Calculated properties

Formula, Space group, Case, Functional, Result
MnRh2Al3, P4/mmm, "(110) surface, 8.3 Å film", HSE06, mean density of states in a window of roughly ±0.2 eV centred on E_F 0.312 states/eV per atom; spin polarisation of the electronic states near the Fermi level -12.03 %; highest spin magnetic moment among all atomic sites 3.861 μ_B
tetragonal ordered ZnSe0.2Te0.8, "I-4m2, no. 119", "(100)-oriented surface, 6.4 Å thick layer", HISS, theoretical min. direct gap 2.707 eV